| compound | symmetry | case | functional | remark | result |
|---|---|---|---|---|---|
| wurtzite GaN | P63mc | Na on Ga's site, charge +1, 3 unpaired electrons, no free-carrier scattering, 1e20 defects/cm³, averaged over directions | r²SCAN + T-matrix and Boltzmann transport | this method missed its lab check on dopants that give free carriers; the defect's scattering is probably a little low; leaves out scattering by the defect's spin or reorientation; the change in the bonds probably reaches beyond the atoms calculated; sensitive to a small gap between the defect's levels | lattice thermal conductivity at 300 K with defect scattering from force-constant changes only 75.3 W/mK |
| GaInZnO4 | No. 160 | Si in an interstitial position, ordered approximant, 1e20 defects/cc, each with charge +4, excl. free-carrier scattering, directional avg. | r²SCAN + T-matrix and Boltzmann transport | this method missed its lab check on dopants that give free carriers; the defect's scattering is probably a little low; the real, disordered material conducts heat much less well; rough, as an atom is too loosely held to be harmonic; its structure depends on the supercell's size | 300 K lattice thermal conductivity with phonon MFPs boundary-limited to 20 nm 3.86 W/mK; 300 K lattice thermal conductivity with phonon MFPs boundary-limited to 100 nm 5.39 W/mK; 300 K lattice thermal conductivity with phonon MFPs boundary-limited to 1000 nm 7.06 W/mK |
| 4H-SiC | - | K incorporated on the C sublattice, hexagonal C position in the 4H lattice, charge q = +1, 2 unpaired e⁻, free-carrier scattering omitted, defects at 1E20/cm3, directional avg. | PBEsol (partly with r²SCAN force constants) + T-matrix and Boltzmann transport | the same calculation in r2SCAN missed its lab check on dopants that give free carriers; the defect's scattering is probably a little low; leaves out scattering by the defect's spin or reorientation; from a small supercell, whose images affect the defect strongly; sensitive to a small gap between the defect's levels | lattice thermal conductivity at 300 K with defect scattering from force-constant changes only 148 W/mK |
| alpha-Ga2O3 | No. 167 | W incorporated on the Ga sublattice, +3 charge state, 1 × 10²⁰ defects per cm³, excluding scattering by free carriers, isotropic average | HSE06 (partly with r²SCAN force constants) + T-matrix and Boltzmann transport | the same calculation in r2SCAN missed its lab check on dopants that give free carriers; the defect's scattering is probably a little low | 300 K lattice thermal conductivity with phonon MFPs boundary-limited to 20 nm 4.81 W/mK; 300 K lattice thermal conductivity with phonon MFPs boundary-limited to 100 nm 6.75 W/mK; 300 K lattice thermal conductivity with phonon MFPs boundary-limited to 1000 nm 9.43 W/mK |
| rutile SnO2 | - | Li in an interstitial position, +1 charge state, 1 × 10²⁰ defects per cm³, excluding scattering by free carriers, isotropic average | r²SCAN + T-matrix and Boltzmann transport | this method missed its lab check on dopants that give free carriers; the defect's scattering is probably a little low | 300 K lattice thermal conductivity with phonon MFPs boundary-limited to 20 nm 10.8 W/mK; 300 K lattice thermal conductivity with phonon MFPs boundary-limited to 100 nm 20.1 W/mK; 300 K lattice thermal conductivity with phonon MFPs boundary-limited to 1000 nm 31.5 W/mK |
| diamond (C) | - | substitutional Ba, +2 charge state with 2 unpaired e⁻, excluding scattering by free carriers | HSE06 (partly with r²SCAN force constants) + T-matrix and Boltzmann transport | the same calculation in r2SCAN missed its lab check on dopants that give free carriers; leaves out scattering by the defect's spin or reorientation; from a small supercell, whose images affect the defect strongly | lattice heat conductivity for 1 × 10¹⁷ defects per cubic centimetre at 300 K 2570 W/mK; κph (T = 300 K, n_def = 1 × 10¹⁸ cm⁻³) 2330 W/mK; kL (300 K, defect conc. 1e19 cm⁻³) 1450 W/mK; lattice thermal conductivity κL (300 K, 1e20 defects/cm³) 407 W/mK |
| zinc-blende ZnSe | No. 216 | P incorporated on the Zn sublattice, defect charge +1, carrier-phonon scattering not included | r²SCAN + T-matrix and Boltzmann transport | this method missed its lab check on dopants that give free carriers; the defect's scattering is probably a little low | lattice heat conductivity for 1 × 10¹⁷ defects per cubic centimetre at 300 K 18.1 W/mK; κph (T = 300 K, n_def = 1 × 10¹⁸ cm⁻³) 17.4 W/mK; kL (300 K, defect conc. 1e19 cm⁻³) 14.4 W/mK; lattice thermal conductivity κL (300 K, 1e20 defects/cm³) 8.27 W/mK; phononic thermal conductivity at 300 K with 1 × 10²¹ defects per cubic centimetre 2.91 W/mK |
| cubic InAs | No. 216 | B in an interstitial position, defect charge +1, carrier-phonon scattering not included | HSE06 (partly with r²SCAN force constants) + T-matrix and Boltzmann transport | the same calculation in r2SCAN missed its lab check on dopants that give free carriers; the defect's scattering is probably a little low; from a small supercell, whose images affect the defect strongly | lattice heat conductivity for 1 × 10¹⁷ defects per cubic centimetre at 300 K 27.1 W/mK; κph (T = 300 K, n_def = 1 × 10¹⁸ cm⁻³) 25.9 W/mK; kL (300 K, defect conc. 1e19 cm⁻³) 20.5 W/mK; lattice thermal conductivity κL (300 K, 1e20 defects/cm³) 11.8 W/mK; phononic thermal conductivity at 300 K with 1 × 10²¹ defects per cubic centimetre 5.40 W/mK |
| zinc-blende BP | F-43m | H on P's site, charge -1, 1 unpaired electron, H relaxed off the site, no free-carrier scattering | PBEsol (partly with r²SCAN force constants) + T-matrix and Boltzmann transport | the same calculation in r2SCAN missed its lab check on dopants that give free carriers; leaves out scattering by the defect's spin or reorientation; from a small supercell, whose images affect the defect strongly | lattice heat conductivity for 1 × 10¹⁷ defects per cubic centimetre at 300 K 490 W/mK; κph (T = 300 K, n_def = 1 × 10¹⁸ cm⁻³) 450 W/mK; kL (300 K, defect conc. 1e19 cm⁻³) 301 W/mK; lattice thermal conductivity κL (300 K, 1e20 defects/cm³) 121 W/mK |